According to RPBE//rev-vdW-DF2, the elementary step TiCl$_4$* → TiCl$_3$* + Cl* on the Al termination of Al$_3$Ti(110) at 17.1 nm⁻² H precoverage (lateral cell area: 1.4 nm²) (remark: the search may have missed a lower arrangement of the layer; it binds differently on the clean surface) has a coverage-induced shift of the transition-state energy from its clean-surface value, both relative to the gas phase of 0.79 eV.
According to r²SCAN, an O atom (bonded to 2 In and 1 Ga; 2.64 Å from the defect) at an O vacancy holding two H (charge +2; as one H on metal and a hydroxyl; the missing O was bonded to 3 In and 1 Ga; nearest metals Ga at 2.0 Å, In at 2.1 Å, In at 2.2 Å, In at 2.4 Å and In at 3.6 Å) in non-crystalline In-Ga oxide of metal composition In:Ga = 3:1 (remark: not checked against measurements; a learned potential made the glass; without the cell's charged background, about 0.2 eV higher per unit of positive charge; with the core hole its sign may differ) has a ΔE$_B$(O 1s, initial state) with respect to the pristine-film O average of -0.11 eV and an initial-state O 1s core-level binding energy shift relative to the same atom in the defect-free structure of 0.34 eV.
At the LAK on r2SCAN geometries level, an O atom (bonded to 4 Zn; 3.65 Å from the defect) at an O vacancy (charge +2; the missing O was bonded to 3 In and 1 Zn; nearest metals In at 2.3 Å, In at 2.4 Å, In at 2.7 Å, Zn at 2.8 Å and Zn at 3.2 Å) in amorphous In-Zn oxide (In:Zn = 1:5) (remark: such values missed their lab check; a learned potential made the glass; the sign means little, as η is near 1) shows an oxygen-17 quadrupolar coupling C_Q of -2.09 MHz.
According to DD-r2SCAN, substitutional La on the Hf site paired with substitutional Nb on the Hf site in monoclinic HfO$_2$ (space group No. 14) (most stable configuration of each charge state) (remark: not checked against measurements) has an Ω$_{rel}$ at q = 0 of 10.1 Å³, a dE_f/dε for biaxial strain in the (001) plane, tension positive, q = 0 of -194 meV/% and a formation energy change per unit tensile strain under [100] uniaxial stress, defect charge 0 of -59 meV/%.
According to optB88-vdW on rev-vdW-DF2 geometries, an ordered monolayer of the carboxylic acid C7H5F9O2 (R-COOH → RCOO* + ½ H2, R = 1H,1H,2H,2H-perfluorohexyl) on bare W(110) (3.54 molecules per nm², 1 per cell) (remark: not checked against measurements; a carboxylate has bent over, and binds through its carbon too) has a per-molecule reaction energy ΔE$_r$ (from the uncoated surface and gaseous reactant, ΔE$_r$ < 0 favorable) of -2.91 eV.
At the r2SCAN+rVV10 level, the band of the symmetric Si-C stretch of CH3 bonded to Si (one mode per cell) at the reacting site before the step O-H* + O-SiMe2(NMe2)* → (O)2SiMe2* + HNMe2 (earlier: SiMe2(NMe2)2 binds at O-H and loses NMe2 as HNMe2) on hydroxylated α-Al$_2$O$_3$(0001) (15.3 bridging OH/nm²) (A$_{cell}$ = 1.4 nm²) (remark: such values missed their lab check in r2SCAN+rVV10) shows a band position (harmonic approximation) of 682 cm-1.
At the HSE level, Au on Ga's site in zinc-blende GaAs (space group F-43m) (charge 0, spin 1, about C3v symmetry, nucleus: As with 4 Ga at 2.45 to 2.47 Å, 6.19 Å from the atom with the most spin, mean of 6 alike) (remark: the ground state is unsure; sensitive to the k-mesh) shows a net spin within the atom's Voronoi cell of 0.042 electrons, a N$_s$↑ − N$_s$↓ in the atom's PAW sphere of 0.001 electrons and a p-projected spin magnetization within the atom's PAW sphere of 0.025 electrons.
At the HSE06-D3(BJ)//r2SCAN+rVV10 level, the ligand transfer F* + BCl3 → Cl* + BFCl2, which hands Cl to a top In atom (originally bonded to 6 F; already with 2 Cl in place of as many F) on (01-12) facet of InF$_3$ (A = 1.17 nm² per surface cell) (remark: r2SCAN+rVV10 missed its lab check on barriers; the saddle may be that of another motion) shows an activation energy from the adsorbed state of 0.91 eV, an energy of the transition state relative to the isolated reactants of -0.39 eV and a reverse barrier (from the adsorbed state) of 1.16 eV.